First-principles data

1. CsLi2YBr6 (P1), neutral Br vacancy (site 4 of 6), 30-atom cell, from the pure elements: r2SCAN meta-GGA E_form 4.3 eV
2. Y₈GeSe₃S₃ (R3̄m), neutral native S interstitial (Sᵢ), vs. pure elements, 30 atoms/cell: WC (remark: doubtful: it includes the strain energy of another functional's geometry) E_form -4.7 eV
3. barium indium antimonide BaIn₄Sb₂ (C2/m), neutral In vacancy defect (Vac_In) (6-fold site), vs. pure elements, 28 atoms/cell: r2SCAN meta-GGA (remark: doubtful: it includes the strain energy of another functional's geometry) E_form 0.4 eV
4. WMo3 (Pm-3n), neutral W vacancy, 32-atom cell, W-rich: r2SCAN meta-GGA E_form 3.3 eV
5. cesium rubidium gold phosphide CsRbAuP (P2₁/m), neutral Rb vacancy defect (Vac_Rb), vs. pure elements, 32 atoms/cell: HSE06 hybrid DFT (remark: doubtful: it includes the strain energy of another functional's geometry) E_form 1.0 eV
6. Pb6Sn2Se3Te5 (Amm2), neutral Se-on-Pb antisite (next to 5 Se and 1 Te), 32-atom cell, from the pure elements: PET-MAD-S 1.6 (machine-learned potential) E_form 2.2 eV
7. TaNb₄Ga₃ intermetallic (C2/c), neutral Ta vacancy defect (Vac_Ta), vs. pure elements, 32 atoms/cell: PET-OMAD-S (machine-learned potential) E_form 2.3 eV
8. Hf₂MoGa₅ intermetallic (I4/mmm), neutral Ga on the Mo site (Ga_Mo), vs. pure elements, 32 atoms/cell: SOGGA11 (remark: doubtful: it includes the strain energy of another functional's geometry) E_form -0.9 eV
9. strontium cobalt boride SrCo₃B₂ (P6/mmm), neutral Sr vacancy defect (Vac_Sr), vs. pure elements, 36 atoms/cell: optB86b-vdW (remark: doubtful: it includes the strain energy of another functional's geometry) E_form 0.0 eV
10. Hf₂Zr₂Co₂In₅ intermetallic (P2/m), neutral Zr on the Co site (Zr_Co), vs. pure elements, 33 atoms/cell: SevenNet-0 (machine-learned potential) E_form 2.2 eV
11. LaRhAl₁₁ intermetallic (P1̄), neutral native Rh interstitial (Rhᵢ), vs. pure elements, 26 atoms/cell: HSE06 hybrid DFT (remark: doubtful: it includes the strain energy of another functional's geometry) E_form -1.0 eV
12. Ba2CuWO6 (I4/mmm), neutral F interstitial, 30-atom cell, from the pure elements: r2SCAN+D3(BJ)-ATM (remark: doubtful: it includes the strain energy of another functional's geometry) E_form -0.1 eV
13. Ta₅NbMo₆ intermetallic (Immm), neutral Nb on the Ta site (Nb_Ta) (site 1 of 3), vs. pure elements, 24 atoms/cell: HSE06 hybrid DFT (remark: doubtful: it includes the strain energy of another functional's geometry) E_form 0.1 eV
14. YScGa2N4 (P2/m), neutral Y vacancy, 32-atom cell, from the pure elements: HSE06 hybrid DFT (remark: doubtful: it includes the strain energy of another functional's geometry) E_form 9.0 eV
15. SrCaMo2O8 (I-4m2), neutral Mo vacancy (site 2 of 2), 36-atom cell, from the pure elements: HSE06 hybrid DFT E_form 17.1 eV
16. NbW₃S₃Se₅ (Cm), neutral W vacancy defect (Vac_W) (site 2 of 3), vs. pure elements, 24 atoms/cell: rVV10 (remark: doubtful: the cell, or its vacuum, may be too small for this result) E_form 3.1 eV
17. Pd5CuAs (P4/mmm), neutral Pd vacancy (11-fold site), 28-atom cell, from the pure elements: r2SCAN meta-GGA E_form 1.1 eV
18. Hg2Zn5Te7 (R3m), neutral Te vacancy (site 1 of 7), 42-atom cell, from the pure elements: r2SCAN meta-GGA E_form 2.0 eV
19. LaIrCoSi2 (I-4m2), neutral Si vacancy, 25-atom cell, from the pure elements: r2SCAN meta-GGA E_form 3.4 eV
20. NaAg2AlF6 (R-3), neutral Li interstitial, 30-atom cell, from the pure elements: HSE06 hybrid DFT (remark: doubtful: it includes the strain energy of another functional's geometry) E_form 0.0 eV
21. scandium manganese sulfide Sc₂MnS₄ (Fd3̄m), neutral Sc on the Mn site (Sc_Mn), vs. pure elements, 28 atoms/cell: r2SCAN meta-GGA (remark: not the ground state) E_form -1.3 eV
22. Ag₅ZnIn intermetallic (P4/mmm), neutral Ag vacancy defect (Vac_Ag) (11-fold site), vs. pure elements, 28 atoms/cell: HSE06 hybrid DFT (remark: doubtful: it includes the strain energy of another functional's geometry) E_form 0.5 eV
23. Rb4TlF5 (I4), neutral Tl vacancy, 40-atom cell, from the pure elements: DFT-LDA (remark: doubtful: it includes the strain energy of another functional's geometry) E_form 1.9 eV
24. tungsten arsenide WAs₂ (C2/m), neutral interstitial Au (Auᵢ), W-rich limit, 36-atom supercell: HSE06 hybrid DFT (remark: doubtful: it includes the strain energy of another functional's geometry) E_form 4.7 eV
25. AuInBi intermetallic (P3m1), neutral Au on the Bi site (Au_Bi) (next to 4 Au, 3 Bi and 3 In), vs. pure elements, 36 atoms/cell: r2SCAN meta-GGA (remark: doubtful) E_form 0.1 eV
26. AuCu₅Ga₂ intermetallic (I4/mmm), neutral Cu on the Ga site (Cu_Ga), vs. pure elements, 32 atoms/cell: DFT (PBEsol) E_form 0.3 eV
27. potassium indium tungsten oxide KInW₂O₈ (P3̄m1), neutral native K interstitial (Kᵢ), vs. pure elements, 36 atoms/cell: DFT (PBEsol) E_form -0.3 eV
28. In4Ga2AlP7 (Cm), neutral Ga vacancy (site 1 of 2), 42-atom cell, from the pure elements: MACE-MPA-0 (machine-learned potential) E_form 2.8 eV
29. CaAg₃Ga₂ intermetallic (P6/mmm), neutral Ga vacancy defect (Vac_Ga), vs. pure elements, 36 atoms/cell: HSE06 hybrid DFT (remark: doubtful: it includes the strain energy of another functional's geometry) E_form 0.7 eV
30. W₇Mo₅ intermetallic (Cmmm), neutral W on the Mo site (W_Mo) (site 3 of 3), W-rich limit, 24-atom supercell: HSE06 hybrid DFT (remark: doubtful: it includes the strain energy of another functional's geometry) E_form 0.0 eV
31. calcium platinum arsenide CaPtAs (P6̄m2), neutral Pt on the As site (Pt_As), vs. pure elements, 24 atoms/cell: PET-OMAD-S (machine-learned potential) E_form 1.4 eV
32. NbVB (I4/mmm), neutral B vacancy, 30-atom cell, from the pure elements: vdW-DF3-opt1 (remark: doubtful: it includes the strain energy of another functional's geometry) E_form 3.3 eV